Calculated properties

r²SCAN gives BaPtIn6 [P4/mmm] an atomic volume of 26.5 Å³/atom.